DFT results

orthorhombic TiSn3O8 (space group Immm, No. 71) by r2SCAN => rms displacement at 298 K (O, a) 0.064 Å, rms displacement at 298 K (O, b) 0.076 Å, rms displacement at 298 K (O, c) 0.078 Å
YSF (space group R-3m) by r2SCAN => rms displacement at 298 K (Y, c) 0.093 Å, rms displacement at 298 K (Y, perpendicular to c) 0.080 Å, rms displacement at 298 K (S, c) 0.081 Å, rms displacement at 298 K (S, perpendicular to c) 0.095 Å, rms displacement at 298 K (F, c) 0.141 Å, rms displacement at 298 K (F, perpendicular to c) 0.091 Å
monoclinic RhSbO4 (space group P21/c, No. 14) by r2SCAN => rms displacement at 298 K (Rh, a) 0.047 Å, rms displacement at 298 K (Rh, b) 0.050 Å, rms displacement at 298 K (Rh, c) 0.048 Å, rms displacement at 298 K (Sb, a) 0.049 Å, rms displacement at 298 K (Sb, b) 0.051 Å, rms displacement at 298 K (Sb, c) 0.049 Å
monoclinic InGeF7 (space group P21, No. 4) by r2SCAN => rms displacement at 298 K (In, a) 0.083 Å, rms displacement at 298 K (In, b) 0.068 Å, rms displacement at 298 K (In, c) 0.084 Å, rms displacement at 298 K (Ge, a) 0.074 Å, rms displacement at 298 K (Ge, b) 0.069 Å, rms displacement at 298 K (Ge, c) 0.073 Å
AlSiO3 (space group P-31m) by r2SCAN => rms displacement at 298 K (Al, c) 0.070 Å, rms displacement at 298 K (Al, perpendicular to c) 0.053 Å, rms displacement at 298 K (Si, c) 0.052 Å, rms displacement at 298 K (Si, perpendicular to c) 0.054 Å, rms displacement at 298 K (O, c) 0.071 Å, rms displacement at 298 K (O, perpendicular to c) 0.060 Å
tetragonal NdBi2O4I (space group P4/mmm, No. 123) by r2SCAN => rms displacement at 298 K (I, c) 0.131 Å, rms displacement at 298 K (I, perpendicular to c) 0.114 Å
rhombohedral ZnGaAsS (space group R3m, No. 160) by r2SCAN => rms displacement at 298 K (Zn, c) 0.098 Å, rms displacement at 298 K (Zn, perpendicular to c) 0.109 Å, rms displacement at 298 K (Ga, c) 0.094 Å, rms displacement at 298 K (Ga, perpendicular to c) 0.090 Å, rms displacement at 298 K (As, c) 0.086 Å, rms displacement at 298 K (As, perpendicular to c) 0.085 Å
monoclinic AgInGa4Te8 (space group C2, No. 5) by r²SCAN+rVV10 => rms displacement at 298 K (Ag, a) 0.156 Å, rms displacement at 298 K (Ag, b) 0.153 Å, rms displacement at 298 K (Ag, c) 0.152 Å, rms displacement at 298 K (In, a) 0.118 Å, rms displacement at 298 K (In, b) 0.129 Å, rms displacement at 298 K (In, c) 0.118 Å
monoclinic Na2Sb4O7 (space group C2/c, No. 15) by r2SCAN => rms displacement at 298 K (Na, a) 0.174 Å, rms displacement at 298 K (Na, b) 0.153 Å, rms displacement at 298 K (Na, c) 0.117 Å, rms displacement at 298 K (Sb, a) 0.118 Å, rms displacement at 298 K (Sb, b) 0.113 Å, rms displacement at 298 K (Sb, c) 0.107 Å
orthorhombic AlBS3 (space group Cmc21, No. 36) by r²SCAN+rVV10 => rms displacement at 298 K (S, a) 0.077 Å, rms displacement at 298 K (S, b) 0.092 Å, rms displacement at 298 K (S, c) 0.077 Å
famatinite-type Cu3AsSe4 by r2SCAN => rms displacement at 298 K (Cu, c) 0.129 Å, rms displacement at 298 K (Cu, perpendicular to c) 0.127 Å, rms displacement at 298 K (As, c) 0.094 Å, rms displacement at 298 K (As, perpendicular to c) 0.096 Å, rms displacement at 298 K (Se, c) 0.105 Å, rms displacement at 298 K (Se, perpendicular to c) 0.105 Å
SrCaZnSbAs (space group Cmc21) by r²SCAN+rVV10 => rms displacement at 298 K (Sr, a) 0.099 Å, rms displacement at 298 K (Sr, b) 0.107 Å, rms displacement at 298 K (Sr, c) 0.135 Å, rms displacement at 298 K (Ca, a) 0.096 Å, rms displacement at 298 K (Ca, b) 0.118 Å, rms displacement at 298 K (Ca, c) 0.097 Å
trigonal SrMg2BiSb (space group P3m1, No. 156) by r²SCAN+rVV10 => rms displacement at 298 K (Sr, c) 0.106 Å, rms displacement at 298 K (Sr, perpendicular to c) 0.110 Å, rms displacement at 298 K (Mg, c) 0.112 Å, rms displacement at 298 K (Mg, perpendicular to c) 0.113 Å, rms displacement at 298 K (Bi, c) 0.099 Å, rms displacement at 298 K (Bi, perpendicular to c) 0.102 Å
monoclinic Na2GeS3 (space group P21/c, No. 14) by r2SCAN => rms displacement at 298 K (S, a) 0.136 Å, rms displacement at 298 K (S, b) 0.130 Å, rms displacement at 298 K (S, c) 0.129 Å
monoclinic Fe3Ga4 (space group C2/m, No. 12) by r2SCAN => rms displacement at 298 K (Fe, a) 0.073 Å, rms displacement at 298 K (Fe, b) 0.072 Å, rms displacement at 298 K (Fe, c) 0.072 Å, rms displacement at 298 K (Ga, a) 0.090 Å, rms displacement at 298 K (Ga, b) 0.093 Å, rms displacement at 298 K (Ga, c) 0.093 Å
rhombohedral Ca2N (space group R-3m, No. 166) by r²SCAN+rVV10 => rms displacement at 298 K (Ca, c) 0.107 Å, rms displacement at 298 K (Ca, perpendicular to c) 0.097 Å, rms displacement at 298 K (N, c) 0.116 Å, rms displacement at 298 K (N, perpendicular to c) 0.094 Å